{"formula": "amorphous InGaZnO4 (cooled at 3 K/ps)", "case": "O atom (bonded to 2 In, 1 Ga and 1 Zn; 3.84 Å from the defect) at interstitial H (charge -1; as H on metal; nearest metals Zn at 1.6 Å, Zn at 1.8 Å, Ga at 2.8 Å, Ga at 3.0 Å and In at 3.1 Å)", "xc": "DFT (r2SCAN)", "remark": "not checked against measurements; a learned potential made the glass; usually not the lowest form at this charge; without the cell's charged background, about 0.2 eV higher per unit of positive charge; with the core hole its sign may differ", "initial-state ΔBE(O 1s) vs. the O mean in the defect-free film [eV]": 0.35, "defect-induced initial-state shift in the O 1s binding energy of the same atom [eV]": -0.04}